- WRu3Al2 [Cmmm]: r2SCAN meta-GGA D(E) averaged from about 0.4 eV below to about 0.4 eV above E_F 0.235 states/eV per atom
- CoSn2 [I4/mcm]: MACE-MPA-0 (machine-learned potential) ΔH_f -0.07 eV per atom